Calculated properties

Measurements on GaSe (phase not stated) find an electron affinity of 3.35 eV. Calculations on a sheet of delta-GaSe (P63mc) (2 layers) with HSE06@PBE yield an electron affinity of 3.5 eV.
Calculations on the (100) surface of TaCo2Al5 (I4/mmm) (3.9 Å film) with r2SCAN meta-GGA yield a surface energy of 2.2 J/m².
With MS-B86bl, we obtain for a neutral missing C atom (V_{C}) in rhombohedral Ta2RhC (R-3m) (supercell size: 28 atoms) a density of states within about 0.4 eV of the Fermi level of 0.634 states/eV per atom.
Calculations on the (0 1 0) surface of monoclinic Ca2Ir2InSn3 (Cm) (10.8 Å thick layer) with r2SCAN+D3(BJ)-ATM yield a work function of 4.1 eV.
With r2SCAN meta-GGA, we obtain for a sheet of MoSeTe (Pnnm) (1 layer) an electron affinity of 3.7 eV.
With DFT (PBEsol), we obtain for tetragonal LaPd6Sb (P4/mmm) a density of states within about 0.4 eV of the Fermi level of 0.360 states/eV per atom.
With r2SCAN+D3(BJ)-ATM, we obtain for Ga substituting for Tl in K2TlInO4 (P2/m) (1 in 6) a calculated widest gap near the Fermi level of 1.879 eV and a calculated gap between filled and empty levels of 1.879 eV.
With r2SCAN meta-GGA, we obtain for a neutral missing Te atom (V_{Te}) (next to 6 Te) in monoclinic SbTe5 (P2/m) (supercell size: 48 atoms) a density of states within about 0.4 eV of the Fermi level of 0.430 states/eV per atom.